{"formula": "fluorinated monoclinic HfO2(-111) surface (18.3 F/nm²)", "case": "surface Hf atom (bonded to 4 F and 4 O; 2.2 Å below the adsorbate-free surface's top heavy atom) beside intact adsorbed AsH3, adsorbed at a surface density of 0.76 × 10¹⁴ per cm²", "xc": "PBEsol ΔSCF on r2SCAN+rVV10 geometries", "remark": "its lab check passed, but had no case like this; the surface is metastable, as it has a lower form; a bond of the surface opens; less sure for a transition metal in a compound", "Hf 4f7/2 core-level shift with respect to the substrate line [eV]": 0.93}